{"formula": "In2AlNSb2", "sg": "I-4m2", "xc": "DFT (PBEsol)", "crystal density [g cm⁻³]": 5.597, "mean nearest-neighbour (NN) spacing [Å]": 2.450, "a-axis length [Å]": 4.120, "lattice constant c [Å]": 17.97, "average distance from the N site to its 4 nearest neighbors [Å]": 2.284}
{"formula": "Cd2ZnSe3", "sg": "I-4m2", "xc": "DFT (r2SCAN)", "a-axis length [Å]": 4.209, "lattice constant c [Å]": 18.10, "crystal density [g cm⁻³]": 5.459, "mean nearest-neighbour (NN) spacing [Å]": 2.564, "smallest first-neighbour distance of selenium [Å]": 2.484, "distance from Se to its farthest first-shell neighbor [Å]": 2.647}